a C dangling bond (backed by three Si) with P in place of the C near the interface of Al2O3 on 4H-SiC(0001), 1.1 Å into the 4H-SiC from interface 2, the C face, (000-1), of 4H-SiC against Al2O3 by HSE (remark: one site in one model; not checked against measurements) → passivation reaction energy (negative if exothermic) exchanging atoms with black P and graphite (Fermi level at mid-gap of 4H-SiC) -0.55 eV